According to WC, an ordered Cd0.2Zn0.8O(100) slab in #82 (3.7 Å slab) (remark: doubtful: it includes the strain energy of another functional's geometry) has a surface energy of 1.92 J/m2.
At the PBEsol level, neutral Se_{i} in Fr2PdSe2 in #71 (supercell size: 40 atoms) shows a calculated widest gap near the Fermi level of 0.747 eV and a calculated gap between filled and empty levels of 0.747 eV.
At the HSE06 level, a V5Mo2(100) slab in #12 (9.0 Å slab) shows a calculated band gap of 0.00 eV.
At the PBEsol level, MgCuAgZn6 in #8 (remark: doubtful: the cell and its end members may not have kept one structure) shows an energy of mixing from MgCu2Zn6 and MgAg2Zn6 in the C2/m structure of 6.573 meV/atom.
At the HSE06 level, a Sc3SeS2(100) slab in #71 (3.7 Å slab) shows a work function of 2.98 eV.
At the MS-PBEl level, Cr2Al in P-3m1 shows a density of states within about 0.2 eV of the Fermi level of 0.593 states/eV per atom and a mean Fermi velocity of 4.270 10⁵ m/s.
At the PBEsol level, a CaCuSn(100) slab in #129 (6.7 Å slab) shows a surface energy of 0.93 J/m2.
At the r2SCAN level, a neutral Ba vacancy in Ba2H3I in P-3m1 (24-atom cell) shows a mean outward shift of the defect site's first shell of neighbours of 0.948 Å and a largest shift of a host atom of 1.479 Å.
According to HSE06, a La3NPBi(010) slab in #11 (4.3 Å slab) (remark: doubtful: it includes the strain energy of another functional's geometry) has a surface energy of 0.73 J/m2.
At the r2SCAN level, neutral V_{Sc} in Sc3SiC in #221 (pure-element reservoirs, 40-atom supercell) shows a defect formation energy of 2.45 eV.
At the r2SCAN level, neutral Sn_{In} (site 3 of 4) in In9SnBi2 in #123 (pure-element reservoirs, 24-atom supercell) (remark: doubtful: the cells may differ in a second way, such as a distortion that only some of them made, so their differences needn't come from the stated change) shows a defect formation energy of 0.02 eV.
According to r2SCAN, Se substituting for Te in Li2MnTeO6 in R3 (1 in 4) has a lattice constant a of 4.952 Å, a lattice constant c of 13.01 Å, a mean distance from the doped site to its 6 nearest neighbours of 1.833 Å and a change in volume per atom of -1.698 %.
According to PBEsol, Ba2IrBiO6 in P-1 has a bulk modulus of 136 GPa.
At the PBEsol level, neutral Ta_{Nb} in TiTa2NbC4 in #123 (pure-element reservoirs, 32-atom supercell) shows a defect formation energy of -0.12 eV.
At the optB88-vdW level, a SrHN(001) slab in #63 (8.1 Å slab) shows a calculated smallest direct gap of 1.410 eV.
When ZnSe (F-43m) is measured, the surface energy is 0.6 J/m² ((110) face, fracture energy, fracture experiments). According to HSE06, a zinc selenide(11-20) slab in #160 (4.0 Å slab) has a surface energy of 0.26 J/m2.